Calculated properties

Formula, Symmetry, Theory, Remark, Result, measured
CaCoGe2O6, "C2/c, no. 15", r2SCAN+U, -, crystallographic density Dx 4.72 g/cm3; energy relative to the most stable decomposition products -1 meV per atom, -
RbBiOF2, "P4/nmm, no. 129", r²SCAN, -, mean atomic volume 17 Å³/atom, -
NaAg2MnCl6, "C2/m, no. 12", r2SCAN+U+rVV10, the magnetic order is undecided, net magnetic moment μ 0.4 Bohr magnetons per atom, -
PbS, "R3, no. 146", HSE, -, computed band gap 1.3 eV, "PbS (cubic, Fm-3m): band gap 0.41 eV (298 K)"